Simulation summary

| Formula | Symmetry | Case | Method | Remark | Result |
|---|---|---|---|---|---|
| trigonal Sn3S2Se4 | P3m1, no. 156 | - | PBE+D3(BJ) | - | hole eff. mass (directional harmonic avg.) 0.635 m0 |
| ZnCd3S4 | Amm2 | Ima2 order | DFT-PBE | - | formation energy from the elements -0.66 eV/atom |
| monoclinic tantalum vanadium sulfide TaVS5 | Pm, no. 6 | - | PET-MAD-S 1.6 (machine-learned potential) | - | lowest zone-centre optic mode frequency (negative when imaginary) 31.73 cm⁻¹ |
| Ta3Se4S2 | - | isolated sheet | DFT (LDA) | - | electronic density of states near the Fermi level (within about 0.2 eV) 0.519 states/eV per atom |
| Zn2SO | Cm | +4.5% shear strain between [001] and [100] | DFT-PBE | - | hole eff. mass (directional harmonic avg.) 0.479 m0 |
| monoclinic hafnium ruthenium molybdenum oxide HfRu2MoO8 | P2/m, no. 10 | - | SevenNet-l3i5 (machine-learned potential) | - | volume per atom 11.7 A^3/atom |
| orthorhombic ordered W0.5Mo0.5S0.5Se1.5 | Pmn21, no. 31 | +0.5% (010) biaxial strain | PBE+D3(BJ) | - | hole eff. mass (directional harmonic avg.) 0.798 m0; energy difference ΔE with respect to the unstrained lattice 0.598 meV per atom; average in-plane stress (tensile positive) 1.188 GPa |
| Cu3GeSe4 | - | isolated sheet | MACE-MPA-0 (machine-learned potential) | - | formation energy from the elements 0.04 eV/atom |
| monoclinic ordered WS1.25Se0.75 | Pm, no. 6 | -0.5% (001) biaxial strain | GFN1-xTB (tight binding) | doubtful | hole eff. mass (directional harmonic avg.) 1.132 m0 |
| ZrTi2PtSi4 | Pm | - | PET-OMat-S (machine-learned potential) | without LO-TO splitting | highest phonon wavenumber at q = 0 (without LO–TO splitting) 428 cm⁻¹ |
| ScIn2AlN4 | P4mm | +1.6% uniaxial strain along [110] | DFT-PBE | - | lattice parameter a 3.236 Å; c lattice constant 9.007 Å; mass per unit volume 6.299 g/cm^3; mean nearest-neighbour distance 2.122 Å; minimum distance from Sc to its nearest neighbors 2.058 Å; longest Sc bond length in the first coordination shell 2.389 Å |
| trigonal ordered Al0.5In0.5CuO2 | P-3m1, no. 164 | -1.6% (0001) biaxial strain | PBE+D3(BJ) | - | volume per atom 11.7 A^3/atom |
| BaSrHfTiO6 | P42/mmc | - | DFT-PBE | - | calculated bandgap 2.32 eV |
| monoclinic ordered Hf1.5Zr1.5N2O3 | Cm, no. 8 | sheared by +0.75% between the [001] and [100] axes | TPSS | - | calculated direct band gap 3.061 eV |
| tetragonal Ti-Co-Al compound Ti2Co3Al3 | P-4m2, no. 115 | +0.75% (001) biaxial strain | DFT-PBE | - | lattice parameter a 3.721 Å; c lattice constant 7.747 Å; mass per unit volume 5.471 g/cm^3; mean nearest-neighbour distance 2.630 Å; minimum distance from Ti to its nearest neighbors 2.626 Å; longest Ti bond length in the first coordination shell 2.746 Å |
| Al4SeS3 | P-3m1 | P-3m1 order with 17% unlike pairs | PBE+D3(BJ) | - | mass per unit volume 2.646 g/cm^3; mean nearest-neighbour distance 2.346 Å; lattice parameter a 3.592 Å; c lattice constant 31.80 Å |